Task: estimate the rev-vdW-DF2//r2SCAN+rVV10 result for SiMe3Cl adsorbed on 4H-SiC(000-1), with one H on each top C atom (coverage 1.02 per nm², intact) (remark: not checked against measurements).
Answer: adsorption energy (negative if bound) -0.34 eV

Task: estimate the rev-vdW-DF2 result for Ru(cod)(CO)3 adsorbed on Ru(0001) precovered with 7.5 CO per nm² (1.59 nm² cell, cod: 1,5-cyclooctadiene) (remark: this method missed its lab check on clean surfaces; a ligand is bound by another atom than usual).
Answer: adsorption energy E<sub>ads</sub> (negative = bound) -3.63 eV and ΔΔE_ads vs. clean surface (positive = weaker binding) 0.48 eV

Q: What does optB88-vdW//rev-vdW-DF2 give for SiH<sub>3</sub>CH<sub>3</sub> on nickel-terminated δ-Ni<sub>2</sub>Si(100) (axes b < a < c) with a pre-existing silicon coverage of 13.4 atoms per nm² (slab cell with a surface area of 1.05 nm²) (remark: the same calculation in rev-vdW-DF2 missed its lab check on clean surfaces)?
A: The adsorption energy E<sub>ads</sub> (negative = bound) is -0.46 eV.

Task: estimate the rev-vdW-DF2//r2SCAN+rVV10 result for SiH2(NEt2)2 adsorbed on fluorinated bixbyite In2O3(111), with 3.4 bridging F per nm² (associative (non-dissociative) adsorption at 0.56 nm⁻²) (remark: not checked against measurements; at best metastable, as a reacted form is lower in r2SCAN+rVV10; a bond of the surface opens).
Answer: adsorption energy (negative if bound) -1.47 eV